Calculated properties

[rev-vdW-DF2] Br-loss step ScBr2* → ScBr* + Br* on the ScSi(010) slab (Sc/Si-terminated, bulk cell edges c < a < b): breaking Sc-Br bond distance at the TS = 4.26 Å, imaginary frequency of the transition state (magnitude, rigid slab) = 23 cm-1, Q_ads^TS (Bader, net) = -0.66 e, zero-point energy correction to the forward activation energy = -0.01 eV